DFT results

At the HSE06+D3 level, COTe in R3m (remark: doubtful: the differences between the cells may be largely numerical noise or rounding) shows a lowest zone-centre optic mode frequency (negative when imaginary) of 71.10 1/cm.
At the rVV10 level, C₉H₈BrNS in P1̄ shows an average volume per atom of 11.3 Å³/atom.
According to HSE, Pd₂NiSb₄ in R3̄m has a calculated energy band gap of 0.00 eV.
According to HSE, TaNb₃Co₄P₄ in Pm (at 9 gigapascals) has a calculated energy band gap of 0.00 eV.
According to GGA-PBEsol, FeAlSn in I4mm has a lowest zone-centre optic mode frequency (negative when imaginary) of 160.7 1/cm.
At the r²SCAN level, Ni₂Se₃ in R3̄ (remark: doubtful: it includes the strain energy of another functional's geometry) shows a formation energy of -0.30 eV atom⁻¹.
At the vdW-DF level, NaLiZnO₂ in P3m1 shows a calculated min. direct gap of 1.688 eV.
At the PET-OMAD-S (machine-learned potential) level, Cs₂Cu₂ZrTe₄ in P1 shows a formation energy of -0.62 eV atom⁻¹.
According to r2SCAN+rVV10, MgZn₂Cl₆ in C2/m ((001) biaxial strain, ε = -2.25%) has a largest Zn–ligand distance in the first coordination shell of 2.469 Å and a strain along the (001) plane normal of 2.679 %.
At the GGA-PBEsol level, LiCuZnHfS₄ in P222 shows an orientationally averaged effective hole mass (harmonic average) of 1.306 m0.
At the HSE level, Ag₃AsO₃ in R3c ((0001) biaxial strain, ε = +1.5%) shows a calculated min. direct gap of 3.225 eV.
At the HSE level, ZrTaMo2S8 in Pmm2 (+2% biaxial strain in the (010) plane) shows a D(E) averaged from about 0.4 eV below to about 0.4 eV above EF of 0.273 states/eV per atom.
According to r²SCAN, NaWF6 in Fm-3m (remark: doubtful: the average over energy may be far from the value at the Fermi level itself, and can even change the other way) has a D(E) averaged from about 0.2 eV below to about 0.2 eV above EF of 1.852 states/eV per atom.
At the GGA-PBEsol level, Fe₇Pt₂Co₅ in P4/mmm shows a formation energy of -0.05 eV atom⁻¹.
At the PET-OMat-S+D3(BJ) (machine-learned potential) level, BiAsSe₂Te in R3̄m shows a formation energy of -0.16 eV atom⁻¹.
According to GGA-PBEsol, KScC₂O₆ in R3̄ has a median optical transition energy E_med of 9.372 eV.